Simulation summary

With r²SCAN+D3(BJ), we obtain for ZrMo3S5Te3 in P3m1 a ΔEf of -0.82 eV/atom.

With BEEF-vdW, we obtain for Pb2Ge5SeTe6 in R3m (remark: doubtful: it includes the strain energy of another functional's geometry) a ΔEf of -0.14 eV/atom.